Computed values

Formula	Case	Method	Remark	G(product complex) − G(separated reactants) at 25 °C [kJ mol⁻¹]
reaction Si(OH)<sub>3</sub>-OAl(OH)<sub>2</sub>(H<sub>2</sub>O) + HF + H<sub>3</sub>O⁺ (aqueous Si–O cleavage, Al silicate cluster model)	reactants plus 3 explicit H2O, preformed etchant complex conc. 1 M, associative mechanism	r2SCAN-D4/SMD//B3LYP-D4	this method missed its lab check; includes the metal's uptake of water; the metal may hold too few waters; forms with a further bridge, which can be much lower, were left out	-34.6
the aqueous cleavage of the Sc-O bond of Sc(OH)2(H2O)-OSc(OH)2(H2O) (a cluster model of Sc2O3) by HF	3 further explicit waters, etchant at 1 mol/L, a path on which the metal first binds the new group	ωB97M-V/C-PCM//B3LYP-D4	this method missed its lab check; includes the metal's uptake of water; the metal may hold too few waters; forms with a further bridge, which can be much lower, were left out	-121.0
Si–H bond-breaking reaction of Si(OSiH<sub>3</sub>)<sub>3</sub>–H, a cluster model for native SiO_x on Si, with OH⁻(aq)	associative attack at 1 molar etchant, with 3 more water molecules included explicitly	LC-ωPBE-D3(BJ)/SMD//B3LYP-D4	this method missed its lab check	-102.7
reaction in which OH⁻, accompanied by N(CH<sub>3</sub>)<sub>4</sub>⁺, splits the Si–N bond of the silicon nitride model fragment Si(NH<sub>2</sub>)<sub>2</sub>(OH)-NHSiH<sub>3</sub> in an aqueous medium	reactants plus 3 explicit H2O, preformed etchant complex conc. 1 M, associative mechanism	PBE0-D3(BJ)/SMD//B3LYP-D4	this method missed its lab check	-33.6
Si–N scission reaction between F⁻ and a water-solvated silicon nitride cluster (SiF<sub>3</sub>-NHSiH<sub>3</sub>)	1 further explicit water, etchant at 1 mol/L, associative path	ωB97M-V/C-PCM//B3LYP-D4	this method missed its lab check; with so few waters the separated reactants lie too high, so the etchant seems too reactive	-93.9
the aqueous cleavage of the Si-O bond of Si(OH)3-OSiH3 (a cluster model of SiO2) by HF2⁻	2 further explicit waters, etchant at 1 mol/L, associative path	LC-ωPBE-D3(BJ)/SMD//B3LYP-D4	this method missed its lab check	11.1
aqueous cleavage of the Ge-N bond of Ge(OH)3-NHGeH3 (a cluster model of germanium oxynitride) by HF2⁻	associative attack at 1 molar etchant, with 3 more water molecules included explicitly	ωB97M-V/C-PCM//B3LYP-D4	this method missed its lab check	-13.0
HF-facilitated hydrolytic rupture of the boron–fluorine bond of [B(OH)<sub>3</sub>-F]⁻ under aqueous conditions	3 additional explicit water molecules, 1 M etchant, dissociative pathway	r2SCAN-D4/SMD//B3LYP-D4	this method missed its lab check	19.8
HF-induced splitting of GeCl<sub>3</sub>-OGeH<sub>3</sub> (GeO<sub>2</sub> model cluster) at its Ge–O bond under aqueous conditions	associative attack at 1 molar etchant, with 3 more water molecules included explicitly	ωB97M-V/C-PCM//B3LYP-D4	this method missed its lab check	21.0
the aqueous cleavage of the Ge-O bond of Ge(OH)2F-OGe(OH)3 (a cluster model of GeO2) by H3PO4	3 further explicit waters, etchant at 1 mol/L, associative path	ωB97M-V/SMD//B3LYP-D4	this method missed its lab check	25.7
the aqueous cleavage of the B-N bond of B(OH)2-NHB(NH2)2 (a cluster model of boron nitride) by HF2⁻	3 further explicit waters, etchant at 1 mol/L, associative path	ωB97M-V/C-PCM//B3LYP-D4	this method missed its lab check	-8.9
SiF<sub>3</sub>–CH<sub>3</sub> + HF (aqueous Si–C cleavage, low-k organosilicate cluster model)	associative attack at 1 molar etchant, with 6 more water molecules included explicitly	ωB97M-V/C-PCM//B3LYP-D4	this method missed its lab check	-65.5
NH<sub>2</sub>O⁻-induced splitting of Si(OSiH<sub>3</sub>)F<sub>2</sub>-OSiH<sub>3</sub> (SiO<sub>2</sub> model cluster) at its Si–O bond under aqueous conditions	associative attack at 1 molar etchant, with 3 more water molecules included explicitly	ωB97M-V/SMD//B3LYP-D4	this method missed its lab check	-39.5
HF-induced splitting of SiF<sub>3</sub>-GeH<sub>3</sub> (SiGe model cluster) at its Si–Ge bond under aqueous conditions	associative attack at 1 molar etchant, with 3 more water molecules included explicitly	PBE0-D3(BJ)/SMD//B3LYP-D4	this method missed its lab check	-69.1
acid hydrolysis of the Si-O bond in SiF<sub>3</sub>-OH by aqueous H<sub>3</sub>O⁺	associative attack at 1 molar etchant, with 3 more water molecules included explicitly	DLPNO-CCSD(T)/CBS//B3LYP-D4 plus ωB97M-V/SMD solvation	this method missed its lab check; probably too high, as the hydronium must stay beside the bond	34.1
Si–N scission reaction between F⁻ and a water-solvated silicon nitride cluster (Si(NH<sub>2</sub>)<sub>3</sub>-NH<sub>2</sub>)	associative attack at 1 molar etchant, with 3 more water molecules included explicitly	PBE0-D3(BJ)/SMD//B3LYP-D4	this method missed its lab check	2.1
the aqueous cleavage of the Si-N bond of Si(NH2)(OH)2-N(SiH3)2 (a cluster model of silicon nitride) by H3PO4	3 further explicit waters, etchant at 1 mol/L, associative path	ωB97M-V/C-PCM//B3LYP-D4	this method missed its lab check	-14.8
HF<sub>2</sub>⁻-induced splitting of Ga(OH)F(H<sub>2</sub>O)-OGa(OH)<sub>2</sub>(H<sub>2</sub>O) (Ga<sub>2</sub>O<sub>3</sub> model cluster) at its Ga–O bond under aqueous conditions	plus 3 explicit H2O, etchant conc. 1 M, route beginning with attachment of the incoming group to the metal	PBE0-D3(BJ)/SMD//B3LYP-D4	this method missed its lab check; includes the metal's uptake of water; the metal may hold too few waters; forms with a further bridge, which can be much lower, were left out	-25.3
oxidation of the Ge–Si bond in the SiGe cluster model Ge(SiH<sub>3</sub>)(OH)<sub>2</sub>-SiH<sub>3</sub> by H<sub>2</sub>O<sub>2</sub> in aqueous solution	1 further explicit water, etchant at 1 mol/L, multistep oxidation	LC-ωPBE-D3(BJ)/SMD//B3LYP-D4	this method missed its lab check	-433.7
the aqueous cleavage of the Sn-O bond of Sn(OH)3-OSn(OH)3 (a cluster model of SnO2) by HO2⁻ (keeping its O-O bond)	3 further explicit waters, etchant at 1 mol/L, a path on which the metal first binds the new group	LC-ωPBE-D3(BJ)/SMD//B3LYP-D4	this method missed its lab check; includes the metal's uptake of water; the metal may hold too few waters; forms with a further bridge, which can be much lower, were left out	-88.9
the aqueous cleavage of the B-O bond of B(OH)2-OSi(OH)3 (a cluster model of borosilicate glass) by water (helped by H2PO4⁻)	3 further explicit waters, etchant at 1 mol/L, associative path	LC-ωPBE-D3(BJ)/SMD//B3LYP-D4	this method missed its lab check	-1.8
reaction in water of the H<sub>2</sub>PO<sub>4</sub>⁻ anion with the silicon nitride model compound Si(OH)<sub>3</sub>-N(SiH<sub>3</sub>)<sub>2</sub> to break the Si–N bond	associative attack at 1 molar etchant, with 3 more water molecules included explicitly	LC-ωPBE-D3(BJ)/SMD//B3LYP-D4	this method missed its lab check	-16.3
Si-O bond breaking by H2O, with assistance from HF, in the water-solvated Si(OSiH<sub>3</sub>)(OH)<sub>2</sub>-OSiH<sub>3</sub> cluster model of SiO<sub>2</sub>	associative attack at 1 molar etchant, with 3 more water molecules included explicitly	ωB97M-V/C-PCM//B3LYP-D4	this method missed its lab check	39.3
aqueous-phase rupture of the Ge–O linkage in Ge(OH)<sub>3</sub>-OSi(OH)<sub>3</sub>, a cluster mimicking the oxide on SiGe, by HF in the presence of H<sub>3</sub>O⁺	reactants plus 3 explicit H2O, preformed etchant complex conc. 1 M, associative mechanism	r2SCAN-D4/SMD//B3LYP-D4	this method missed its lab check	14.3